DFT results

- reaction Rh(acac)(CO)2* + O* → Rh(acac)(CO)* + CO2* on Rh(211) precovered with 7.9 O per nm², 1.78 nm² cell, acac: acetylacetonate: optB88-vdW//rev-vdW-DF2 (remark: the same calculation in rev-vdW-DF2 missed its lab check on clean surfaces' barriers; the surface itself rearranges; the layer rearranges into a higher form than its reference, and a lower one may exist; the barrier may be too high, as the path starts above the reactants' lowest state; the barrier may be too low, as DFT didn't follow the whole path; DFT didn't follow the whole path) activation barrier with respect to the separately adsorbed reactants 2.56 eV
- step in which adsorbed CHCHCCHO and adsorbed O react to give adsorbed CHCHCCO and adsorbed OH on Ir(100): RPBE//rev-vdW-DF2 activation barrier with respect to the separately adsorbed reactants 1.17 eV
- reaction of adsorbed Si2H6 with adsorbed chlorine to form adsorbed SiH3SiH2 and adsorbed HCl on Si/Ti-terminated C54-TiSi2(131), with cell axes ordered a < b < c: rev-vdW-DF2 (remark: this method missed its lab check; only an estimate, as no saddle converged; a reactant or product has no intact minimum) activation barrier with respect to the separately adsorbed reactants 2.19 eV
- step CH3OH* + O* → CH3O* + OH* on Mo(110) with a preadsorbed O coverage of 6.2 nm⁻², 1.12 nm² cell: r2SCAN+rVV10//rev-vdW-DF2 (remark: the same calculation in rev-vdW-DF2 missed its lab check on clean surfaces' barriers) activation barrier with respect to the separately adsorbed reactants 0.41 eV, activation barrier for the back reaction starting from separately adsorbed products 1.03 eV, transition-state energy relative to that on the clean surface, both referenced to the gas phase 0.49 eV